CoPd6Zn (space group P4/mmm), neutral Pd-on-Co antisite, 32-atom cell by r2SCAN → electronic DOS in a window of about ±0.4 eV centered on the Fermi energy 0.882 states/eV per atom, electron spin polarization in an energy window around EF -20.74 %, net spin magnetisation per cell 10.71 μ_B, maximum atom-resolved spin moment 2.352 μ_B
Ta5As2P3 (space group P-6m2) by MGGAC → electronic DOS in a window of about ±0.4 eV centered on the Fermi energy 0.145 states/eV per atom
delafossite YbAgO₂, V_{Yb}× defect, cell size N_atoms = 28 by PBEsol → electronic DOS in a window of about ±0.4 eV centered on the Fermi energy 2.255 states/eV per atom
Ca5 Sr1 Zn6 (space group No. 65) by PBEsol → electronic DOS in a window of about ±0.4 eV centered on the Fermi energy 0.663 states/eV per atom
Co7 Fe8 Ni1 (space group No. 139), V_{Co}× defect (site 4 of 4), cell size N_atoms = 32 by HISS → electronic DOS in a window of about ±0.4 eV centered on the Fermi energy 0.171 states/eV per atom, electron spin polarization in an energy window around EF 22.64 %, net spin magnetisation per cell 78.49 μ_B, maximum atom-resolved spin moment 3.504 μ_B
Sn6AsTe3S2 (space group C2/m) by OFR2 → electronic DOS in a window of about ±0.4 eV centered on the Fermi energy 0.320 states/eV per atom
Mo2 Ta1 V1 W4 (space group No. 115) by optPBE-vdW → electronic DOS in a window of about ±0.4 eV centered on the Fermi energy 0.470 states/eV per atom
In2TeSe (space group R-3m), neutral Se-on-Te antisite, 28-atom cell by r2SCAN-L → electronic DOS in a window of about ±0.4 eV centered on the Fermi energy 0.483 states/eV per atom
MnNi3Zn2 (space group P-3m1), Pd substituting for Ni (next to 1 Mn and 7 Zn), 1 in 18 by PBEsol → electronic DOS in a window of about ±0.4 eV centered on the Fermi energy 0.550 states/eV per atom, electron spin polarization in an energy window around EF -18.31 %, net spin magnetisation per cell 26.31 μ_B, maximum atom-resolved spin moment 3.281 μ_B
Al3 Ir1 Mg2 (space group No. 166), Au_{Ir} defect, sublattice concentration 1/8 by r2SCAN → electronic DOS in a window of about ±0.4 eV centered on the Fermi energy 0.346 states/eV per atom
Mo1 Nb1 W4 (space group No. 156) by SOGGA → electronic DOS in a window of about ±0.4 eV centered on the Fermi energy 0.457 states/eV per atom
As1 S5 Sc6 (space group No. 12), Ti_{Sc} defect (site 2 of 2), Ti doping level: 4.17% by HSEsol → electronic DOS in a window of about ±0.4 eV centered on the Fermi energy 0.399 states/eV per atom
Sn4Bi2P (space group R-3m), neutral Sn interstitial, 28-atom cell by HSE06 → electronic DOS in a window of about ±0.4 eV centered on the Fermi energy 0.331 states/eV per atom
Ga1 Hf4 Zn1 (space group No. 124), Cd_{Ga} defect, sublattice concentration 1/4 by r2SCAN → electronic DOS in a window of about ±0.4 eV centered on the Fermi energy 0.944 states/eV per atom
Ir2 Ni1 (space group No. 62), V_{Ir}× defect (site 1 of 2), cell size N_atoms = 24 by PBEsol → electronic DOS in a window of about ±0.4 eV centered on the Fermi energy 1.347 states/eV per atom
h-TiAl₂ by HSE03 → electronic DOS in a window of about ±0.4 eV centered on the Fermi energy 0.377 states/eV per atom
L11 PtCu (space group R-3m), Sn substituting for Pt, 25% Sn by PBEsol → electronic DOS in a window of about ±0.4 eV centered on the Fermi energy 0.325 states/eV per atom
Bi2 Rh3 S2 (space group No. 199), Hᵢ× defect, cell size N_atoms = 28 by HSE12 (remark: doubtful: the cells may differ in a second way, such as a distortion that only some of them made, so their differences needn't come from the stated change) → electronic DOS in a window of about ±0.4 eV centered on the Fermi energy 0.266 states/eV per atom
Ca1 Ga6 Ni4 (space group No. 187) by r2SCAN → electronic DOS in a window of about ±0.4 eV centered on the Fermi energy 0.375 states/eV per atom, Voigt–Reuss–Hill shear modulus 49.35 GPa, Young's modulus (Voigt–Reuss–Hill average) 129.9 GPa, elastic stiffness coefficient c11 179.7 GPa, elastic stiffness coefficient c12 91.67 GPa, elastic stiffness coefficient c13 80.82 GPa
Hf3Fe2Ni (space group P4/mmm) by HSE06 → electronic DOS in a window of about ±0.4 eV centered on the Fermi energy 0.453 states/eV per atom
Hf2 N4 Ti1 Zr1 (space group No. 156), O_{N} defect (next to 6 Hf), sublattice concentration 1/16 by HSE06 → electronic DOS in a window of about ±0.4 eV centered on the Fermi energy 0.224 states/eV per atom
SrMgAu2Ga2 (space group P-3m1) by PBEsol (remark: doubtful) → electronic DOS in a window of about ±0.4 eV centered on the Fermi energy 0.393 states/eV per atom
Al4 Mo11 Nb1 (space group No. 121), V_{Mo}× defect (site 1 of 3), cell size N_atoms = 32 by r2SCAN+SOC → electronic DOS in a window of about ±0.4 eV centered on the Fermi energy 0.540 states/eV per atom
HfTi4N4 (space group I4/m), Bi substituting for Ti, 1 in 16 by LDA → electronic DOS in a window of about ±0.4 eV centered on the Fermi energy 0.470 states/eV per atom